We ran DD-PBE0 on HSE06 geometries on oxygen-site chlorine adjacent to oxygen-site nitrogen in monoclinic ZrO₂ (P2₁/c) (charge +3, spin 1/2, on the O site with 3 Zr at a mean 2.09 Å and the O site with 3 Zr at a mean 2.09 Å, about C1 symmetry, nucleus: Zr with 6 O at 2.07 to 2.34 Å and 1 N at 2.26 Å, 2.26 Å from the atom with the most spin) and found that its ⁹¹Zr nuclear quadrupole coupling constant (NQCC) is 30.1 MHz and its site spin magnetisation (Voronoi-cell integration) is -0.004 electrons.
We ran DD-PBE0 on HSE06 geometries on hafnium-site chromium in ordered Hf₀.₅Zr₀.₅O₂ (Pc) (polar orthorhombic phase, Hf and Zr in alternate (001) planes, charge -2, spin 2, about C1 symmetry, nucleus: Zr with 7 O at 2.05 to 2.24 Å, 3.39 Å from the atom with the most spin) (remark: not checked against measurements) and found that its ⁹¹Zr nuclear quadrupole coupling constant (NQCC) is -20.6 MHz.